Compound	Symmetry	Case	Theory	Formation energy E_f [eV]
TiHf3C3N	R3m	neutral C vacancy (site 2 of 3), 32-atom cell, from the pure elements	DFT (PBE)	1.5
AlAs₂LiO₇	C2, monoclinic	neutral O-site vacancy (VO) (next to 1 Al, 1 As and 1 Li), 33-atom host supercell, chemical potentials taken from the elemental phases	SevenNet-l3i5 (machine-learned potential)	2.1
Mo₂Se₈TaW	Pmm2, orthorhombic	neutral Mo-site vacancy (VMo) (site 1 of 2), 24-atom host supercell, chemical potentials taken from the elemental phases	PBE+D3(BJ)	4.0
ordered TiTa₀.₅Nb₀.₅Ru₂	P4/mmm, tetragonal	neutral antisite Ru on the Ti sublattice (RuTi) (site 2 of 2), 32-atom host supercell, chemical potentials taken from the elemental phases	SevenNet-0 (machine-learned potential)	2.2